Q: What does r2SCANh give for Zn16Si15CAs16P16 [C2]?
A: The magnetic moment is 0.00 μB per atom.

Task: estimate the r2SCAN with independent particles and HSE06's gap, at long wavelengths result for spinel ZnIn2O4 [Fd-3m] (gap: HSE06, wavelength: 589, thickness: 500).
Answer: zero-frequency IPA refractive index n(0) 1.97 and zero-frequency birefringence at the independent-particle level 0.000

Task: estimate the r2SCAN result for a (111)-oriented Y2Pt3In5 surface [Cmc2_1].
Answer: specific surface energy 1.16 J m⁻²

Q: What does r2SCAN give for Mg2Rh3In [Cmmm]?
A: The mean atomic volume is 15.3 Å^3/atom.

Q: What does r2SCAN give for a (11-20)-oriented MgZrO3 surface [R-3]?
A: The semi-local DFT ionization potential (IP) is 7.64 eV and the electron affinity χ from a semilocal functional is 2.54 eV.

Task: estimate the r2SCAN+rVV10 result for Cd12Zn4TeSe15 [R3m].
Answer: crystallographic density Dx 5.59 g/cc, decomposition energy (negative if stable) 13 meV/atom and cohesive energy Ec 2.78 eV per atom

Q: What does r2SCAN give for TaGe [Cmcm]?
A: The magnetic moment is 0.00 μB per atom.

Q: What does r2SCAN+rVV10, harmonic give for Li2BaS2 [I4/mmm]?
A: The r2SCAN frequency of the lowest optical mode at Γ (negative values denote imaginary frequencies) is 93 cm^-1, the r2SCAN wavenumber of the highest optical mode at Γ excluding the non-analytical term is 437 cm^-1, the softest cell-doubling zone-boundary phonon in r2SCAN (imaginary frequencies given as negative) is 44 cm^-1, the r2SCAN imaginary soft-mode frequency (most negative value, 0 if none) is 0 cm^-1, the highest lattice vibrational frequency from the r2SCAN meta-GGA is 485 cm^-1 and the mean vibrational frequency from the r²SCAN functional is 245 cm^-1.

Task: estimate the r2SCAN result for K2(NO2)(NO3) [Ima2].
Answer: crystallographic density Dx 2.24 g/cc, decomposition energy (negative if stable) 30 meV/atom and cohesive energy Ec 3.83 eV per atom

Task: estimate the r2SCAN result for Hf3Co2Si3 [Cmcm].
Answer: elongation of the Wulff shape 1.05, flatness of the Wulff construction 1.15, proportion of the equilibrium particle surface occupied by the dominant facet type 18 %, average surface energy of the equilibrium crystal shape 2.236 J m⁻², formation energy of a 5 nm nanoparticle -0.552 eV per atom and equilibrium crystal shape (ECS) sphericity Ψ 0.95

Task: estimate the r2SCAN+rVV10 result for SrMgAg2 [P6_3/mmc].
Answer: bulk modulus B 37 GPa

Task: estimate the r2SCAN+rVV10 result for CsYS2 [R-3m].
Answer: formation energy per atom -2.18 eV per atom

Q: What does the study of doping limits (r2SCAN, against HSE06's band edges) give for stannite Cu2ZnGeS4 [I-42m]?
A: The CBM energy minus n-type Fermi-level pinning energy is 0.802 eV and the lowest Fermi level attainable by p-type doping, referenced to the VBM is 0.21 eV.

Q: What does r2SCAN+rVV10 give for Pu2PCl2 [R-3m]?
A: The crystallographic density Dx is 7.41 g/cc, the decomposition energy (negative if stable) is 45 meV/atom, the cohesive energy Ec is 4.70 eV per atom and the electronic density of states at the Fermi level N(EF) is 0.53 per eV per atom.

Task: estimate the r2SCAN result for La2CoIrO6 [P21/c].
Answer: crystallographic density Dx 8.34 g/cc, decomposition energy (negative if stable) 27 meV/atom, cohesive energy Ec 6.08 eV per atom and electronic density of states at the Fermi level N(EF) 0.20 per eV per atom

Q: What does r2SCAN give for a neutral La-site vacancy in LaNiAg [Pnma] (La-rich)?
A: The energy of formation is 3.15 eV.

Q: What does PBEsol give for Ti2GaO [P6_3/mmc]?
A: The bulk modulus B is 171 GPa.

Task: estimate the r2SCAN+rVV10 result for a (502)-oriented SrAuGa surface [P2_13] (remark: perhaps lowered by a distortion).
Answer: specific surface energy 0.95 J m⁻²

Task: estimate the r2SCAN+U (on a learned potential's structures, which DFT didn't relax again where its forces were small, with any size correction from that potential's own relaxations) result for BaCu3Sn4O12 [Im-3].
Answer: migration energy for vacancy-mediated O diffusion along the most favorable pathway 1.00 eV

Q: What does r2SCAN give for W4Re [Fmmm]?
A: The crystallographic density Dx is 19.55 g/cc, the cohesive energy Ec is 7.82 eV per atom and the electronic density of states at the Fermi level N(EF) is 0.64 per eV per atom.

Task: estimate the r2SCAN result for the (100) surface of HoZr3Ir2 [Pmc21].
Answer: specific surface energy 1.71 J m⁻²

Task: estimate the r2SCAN result for Lu3Ni8Al [P6_3/mmc].
Answer: mean atomic volume 13.9 Å^3/atom

Q: What does r2SCAN give for La3BiO7 [Cmcm]?
A: The formation energy per atom is -2.92 eV per atom.

Q: What does r2SCAN+rVV10 give for NiC4O4 [Pa-3]?
A: The bulk modulus B is 10 GPa.